Calculated properties

When the gas-phase addition Mo((CH3)3CN)2Cl2 + HCl → Mo((CH3)3CNH)((CH3)3CN)Cl3 is calculated with ωB97M-V//ωB97X-D3(BJ) (remark: not checked against measurements), the molar reaction enthalpy ΔrH at T = 298 K is -67.4 kJ mol⁻¹, the reaction free energy ΔG at 100 °C and 1 bar is -10.0 kJ mol⁻¹, the reaction free energy ΔG at 200 °C and 1 bar is 5.3 kJ mol⁻¹, the reaction free energy ΔG at 300 °C and 1 bar is 20.5 kJ mol⁻¹ and the reaction free energy ΔG at 400 °C and 1 bar is 35.6 kJ mol⁻¹.
When the bimolecular gas-phase exchange Ta(CH3)Cl4 + Al(CH3)3 → Ta(CH3)2Cl3 + Al(CH3)2Cl is calculated with CCSD(T)//ωB97X-D3(BJ) (remark: not checked against measurements), the molar reaction enthalpy ΔrH at T = 298 K is -36.4 kJ mol⁻¹.
We ran PBE0-D3(BJ)//ωB97X-D3(BJ) on Ga(CH3)3 + HBr → Ga(CH3)2Br + CH4 (gas-phase protonolysis) and found that its molar reaction enthalpy ΔrH at T = 298 K is -162.8 kJ mol⁻¹.
We ran ωB97M-V//ωB97X-D3(BJ) on the gas-phase insertion RhCl(PF3)2 + SiCl2 → Rh(SiCl3)(PF3)2 (remark: this method missed its lab check on transition metals' reaction enthalpies; the bond is only partly broken in the product) and found that its molar reaction enthalpy ΔrH at T = 298 K is -223.4 kJ mol⁻¹, its reaction free energy ΔG at 100 °C and 1 bar is -156.4 kJ mol⁻¹, its reaction free energy ΔG at 200 °C and 1 bar is -137.7 kJ mol⁻¹, its reaction free energy ΔG at 300 °C and 1 bar is -119.0 kJ mol⁻¹ and its reaction free energy ΔG at 400 °C and 1 bar is -100.5 kJ mol⁻¹.
When the gas-phase protolysis Pt(CH3)CpI2 + HI → PtCpI3 + CH4 is calculated with ωB97M-V//ωB97X-D3(BJ) (remark: this method missed its lab check on transition metals' reaction enthalpies), the molar reaction enthalpy ΔrH at T = 298 K is -77.6 kJ mol⁻¹, the reaction free energy ΔG at 100 °C and 1 bar is -76.7 kJ mol⁻¹, the reaction free energy ΔG at 200 °C and 1 bar is -75.7 kJ mol⁻¹, the reaction free energy ΔG at 300 °C and 1 bar is -74.4 kJ mol⁻¹ and the reaction free energy ΔG at 400 °C and 1 bar is -72.9 kJ mol⁻¹.
We ran CCSD(T)//ωB97X-D3(BJ) on the bimolecular gas-phase exchange SiH2I2 + TiCl4 → SiHClI2 + TiHCl3 (remark: not checked against measurements) and found that its molar reaction enthalpy ΔrH at T = 298 K is 86.4 kJ mol⁻¹.
When the gas-phase protolysis Ir(EtCp)(CO)2 + HCOOH → Ir(HCOO)(CO)2 + EtCpH (EtCpH: 1-ethylcyclopentadiene) is calculated with PBE0-D3(BJ)//ωB97X-D3(BJ) (remark: the same calculation in ωB97M-V missed its lab check on transition metals' reaction enthalpies), the molar reaction enthalpy ΔrH at T = 298 K is 73.3 kJ mol⁻¹.
When the gas-phase silylation YCp3 + SiH4 → Y(SiH3)Cp2 + CpH is calculated with r²SCAN-D4//ωB97X-D3(BJ) (remark: not checked against measurements), the molar reaction enthalpy ΔrH at T = 298 K is 166.7 kJ mol⁻¹.
We ran ωB97M-V//ωB97X-D3(BJ) on the gas-phase addition WO2Cl2 + SiCl(CH3)3 → WO(Si(CH3)3(O))Cl3 (remark: not checked against measurements) and found that its molar reaction enthalpy ΔrH at T = 298 K is -69.2 kJ mol⁻¹, its reaction free energy ΔG at 100 °C and 1 bar is -3.8 kJ mol⁻¹, its reaction free energy ΔG at 200 °C and 1 bar is 14.9 kJ mol⁻¹, its reaction free energy ΔG at 300 °C and 1 bar is 33.6 kJ mol⁻¹ and its reaction free energy ΔG at 400 °C and 1 bar is 52.3 kJ mol⁻¹.
When the gas-phase ligand exchange CuCl + Si(CH3)3(N(CH3)2) → Cu(N(CH3)2) + SiCl(CH3)3 is calculated with ωB97M-V//ωB97X-D3(BJ) (remark: not checked against measurements), the molar reaction enthalpy ΔrH at T = 298 K is 96.9 kJ mol⁻¹, the reaction free energy ΔG at 100 °C and 1 bar is 92.6 kJ mol⁻¹, the reaction free energy ΔG at 200 °C and 1 bar is 90.9 kJ mol⁻¹, the reaction free energy ΔG at 300 °C and 1 bar is 89.1 kJ mol⁻¹ and the reaction free energy ΔG at 400 °C and 1 bar is 87.3 kJ mol⁻¹.
When the gas-phase protolysis Ni(CH2CHCH2)Cp + HBr → NiCpBr + CH3CHCH2 is calculated with ωB97M-V//ωB97X-D3(BJ) (remark: this method missed its lab check on transition metals' reaction enthalpies), the molar reaction enthalpy ΔrH at T = 298 K is -90.0 kJ mol⁻¹, the reaction free energy ΔG at 100 °C and 1 bar is -106.8 kJ mol⁻¹, the reaction free energy ΔG at 200 °C and 1 bar is -110.8 kJ mol⁻¹, the reaction free energy ΔG at 300 °C and 1 bar is -114.5 kJ mol⁻¹ and the reaction free energy ΔG at 400 °C and 1 bar is -117.9 kJ mol⁻¹.
We ran ωB97M-V//ωB97X-D3(BJ) on the gas-phase protolysis MnCp2 + HCOOH → Mn(HCOO)Cp + CpH (remark: this method missed its lab check on transition metals' reaction enthalpies; a ground state's spin is unsure) and found that its molar reaction enthalpy ΔrH at T = 298 K is -32.1 kJ mol⁻¹, its reaction free energy ΔG at 100 °C and 1 bar is -39.9 kJ mol⁻¹, its reaction free energy ΔG at 200 °C and 1 bar is -42.1 kJ mol⁻¹, its reaction free energy ΔG at 300 °C and 1 bar is -44.4 kJ mol⁻¹ and its reaction free energy ΔG at 400 °C and 1 bar is -46.7 kJ mol⁻¹.
When the gas-phase protolysis MoHCp(CO)3 + CH3OH → MoH(CH3O)(CO)3 + CpH is calculated with ωB97M-V//ωB97X-D3(BJ) (remark: this method missed its lab check on transition metals' reaction enthalpies), the molar reaction enthalpy ΔrH at T = 298 K is 173.8 kJ mol⁻¹, the reaction free energy ΔG at 100 °C and 1 bar is 161.9 kJ mol⁻¹, the reaction free energy ΔG at 200 °C and 1 bar is 159.2 kJ mol⁻¹, the reaction free energy ΔG at 300 °C and 1 bar is 156.5 kJ mol⁻¹ and the reaction free energy ΔG at 400 °C and 1 bar is 153.9 kJ mol⁻¹.
We ran PBE0-D3(BJ)//ωB97X-D3(BJ) on the gas-phase ligand exchange Ga(C2H5)3 + In(CH3)3 → Ga(C2H5)2(CH3) + In(C2H5)(CH3)2 (remark: not checked against measurements) and found that its molar reaction enthalpy ΔrH at T = 298 K is 0.7 kJ mol⁻¹.
We ran ωB97M-V//ωB97X-D3(BJ) on the gas-phase abstraction ScCp2Cl + SiCl3 → ScCp2 + SiCl4 (remark: this method missed its lab check on transition metals' reaction enthalpies) and found that its molar reaction enthalpy ΔrH at T = 298 K is 16.3 kJ mol⁻¹, its reaction free energy ΔG at 100 °C and 1 bar is 23.5 kJ mol⁻¹, its reaction free energy ΔG at 200 °C and 1 bar is 26.0 kJ mol⁻¹, its reaction free energy ΔG at 300 °C and 1 bar is 28.5 kJ mol⁻¹ and its reaction free energy ΔG at 400 °C and 1 bar is 31.1 kJ mol⁻¹.
We ran r²SCAN-D4//ωB97X-D3(BJ) on the gas-phase reaction Mo(N(CH3)2)4 + cyclo[NHSiH2NHSiH2] → Mo(NHSiH2NHSiH2N(CH3)2)(N(CH3)2)3 (second reactant: a molecular model of a silazane ring of two Si; surface modeled: silicon nitride) (remark: not checked against measurements; a structure keeps a stray imaginary mode) and found that its molar reaction enthalpy ΔrH at T = 298 K is -97.7 kJ mol⁻¹.
We ran r²SCAN-D4//ωB97X-D3(BJ) on the gas-phase ligand exchange via proton transfer InF3 + (CH3)3CNH2 → In((CH3)3CNH)F2 + HF and found that its molar reaction enthalpy ΔrH at T = 298 K is 19.7 kJ mol⁻¹.
We ran ωB97M-V//ωB97X-D3(BJ) on the gas-phase protolysis ScCp2Cl + HI → ScCp2I + HCl (remark: this method missed its lab check on transition metals' reaction enthalpies) and found that its molar reaction enthalpy ΔrH at T = 298 K is 2.5 kJ mol⁻¹, its reaction free energy ΔG at 100 °C and 1 bar is 5.4 kJ mol⁻¹, its reaction free energy ΔG at 200 °C and 1 bar is 6.4 kJ mol⁻¹, its reaction free energy ΔG at 300 °C and 1 bar is 7.4 kJ mol⁻¹ and its reaction free energy ΔG at 400 °C and 1 bar is 8.5 kJ mol⁻¹.
We ran r²SCAN-D4//ωB97X-D3(BJ) on the vapor-phase silylation Pt(CH3)2(1,5-cod) + Si2Cl6 → Pt(SiCl3)(CH3)(1,5-cod) + SiCl3CH3 (cod: 1,5-cyclooctadiene) (remark: not checked against measurements) and found that its molar reaction enthalpy ΔrH at T = 298 K is -144.6 kJ mol⁻¹.
We ran CCSD(T)//ωB97X-D3(BJ) on the gas-phase ligand exchange MoH2Cl2 + AlH3 → MoH3Cl + AlH2Cl (remark: not checked against measurements) and found that its molar reaction enthalpy ΔrH at T = 298 K is -8.4 kJ mol⁻¹.
We ran r²SCAN-D4//ωB97X-D3(BJ) on the gas-phase protolysis TaH3Cp2 + N2H4 → TaH3(NH2NH)Cp + CpH (remark: the same calculation in ωB97M-V missed its lab check on transition metals' reaction enthalpies) and found that its molar reaction enthalpy ΔrH at T = 298 K is 80.0 kJ mol⁻¹.
We ran PBE0-D3(BJ)//ωB97X-D3(BJ) on the vapor-phase oxidative addition (OA) step RuH2(PF3)3 + Si2H6 → RuH2(SiH3)2(PF3)3 (remark: the same calculation in ωB97M-V missed its lab check on transition metals' reaction enthalpies; an atom bridges the metal and another atom in the product; the path may end in a higher isomer of the product) and found that its molar reaction enthalpy ΔrH at T = 298 K is -151.3 kJ mol⁻¹.
When the gas-phase reaction of Al(CH3CH(CH3)O)(CH3)2 with CH3CH2OH to form Al(CH3CH2O)(CH3)2 and CH3CH(CH3)OH is calculated with ωB97M-V//ωB97X-D3(BJ), the molar reaction enthalpy ΔrH at T = 298 K is 0.5 kJ mol⁻¹, the reaction free energy ΔG at 100 °C and 1 bar is -0.9 kJ mol⁻¹, the reaction free energy ΔG at 200 °C and 1 bar is -1.4 kJ mol⁻¹, the reaction free energy ΔG at 300 °C and 1 bar is -2.0 kJ mol⁻¹ and the reaction free energy ΔG at 400 °C and 1 bar is -2.6 kJ mol⁻¹.
When the bimolecular gas-phase exchange MoH(O)2F + SiH4 → MoH2(O)2 + SiH3F is calculated with PW6B95-D3(BJ)//ωB97X-D3(BJ) (remark: not checked against measurements), the molar reaction enthalpy ΔrH at T = 298 K is 28.7 kJ mol⁻¹.
When the abstraction reaction Cu(dmap)2(g) + H(g) → Cu(CH3N(CH3)CH2CH(CH2)O)(dmap)(g) + H2(g) (dmap: 1-dimethylamino-2-propoxide) is calculated with PBE0-D3(BJ)//ωB97X-D3(BJ) (remark: the same calculation in ωB97M-V missed its lab check on transition metals' reaction enthalpies; a species has a lower, rearranged form), the molar reaction enthalpy ΔrH at T = 298 K is -13.2 kJ mol⁻¹.
We ran PW6B95-D3(BJ)//ωB97X-D3(BJ) on the gas-phase ligand exchange CrO2Cl2 + SiH3N(CH3)2 → CrO2(N(CH3)2)Cl + SiH3Cl (remark: not checked against measurements) and found that its molar reaction enthalpy ΔrH at T = 298 K is -67.3 kJ mol⁻¹.
We ran CCSD(T)//ωB97X-D3(BJ) on Ta(CH3)3Cl2 + CH3OH → Ta(CH3O)(CH3)3Cl + HCl (gas-phase protonolysis) (remark: the same calculation in ωB97M-V missed its lab check on transition metals' reaction enthalpies) and found that its molar reaction enthalpy ΔrH at T = 298 K is -21.4 kJ mol⁻¹.
When the gas-phase ligand exchange NiCl2 + HN(CH3)2 → Ni(N(CH3)2)Cl + HCl is calculated with PBE0-D3(BJ)//ωB97X-D3(BJ) (remark: the same calculation in ωB97M-V missed its lab check on transition metals' reaction enthalpies), the molar reaction enthalpy ΔrH at T = 298 K is 51.9 kJ mol⁻¹.
We ran r²SCAN-D4//ωB97X-D3(BJ) on the bimolecular gas-phase exchange SiF(CH3)3 + Al(CH3)3 → Si(CH3)4 + Al(CH3)2F (remark: not checked against measurements) and found that its molar reaction enthalpy ΔrH at T = 298 K is -43.3 kJ mol⁻¹.
We ran CCSD(T)//ωB97X-D3(BJ) on GeCl3I + HI → GeCl2I2 + HCl (gas-phase protonolysis) and found that its molar reaction enthalpy ΔrH at T = 298 K is -10.8 kJ mol⁻¹.
We ran CCSD(T)//ωB97X-D3(BJ) on Pt(CH3)I(CO)2 + HI → PtI2(CO)2 + CH4 (gas-phase protonolysis) (remark: the same calculation in ωB97M-V missed its lab check on transition metals' reaction enthalpies) and found that its molar reaction enthalpy ΔrH at T = 298 K is -119.0 kJ mol⁻¹.
We ran CCSD(T)//ωB97X-D3(BJ) on RuH3F2 + H2 → RuH4F + HF (gas-phase protonolysis) (remark: the same calculation in ωB97M-V missed its lab check on transition metals' reaction enthalpies) and found that its molar reaction enthalpy ΔrH at T = 298 K is -34.2 kJ mol⁻¹.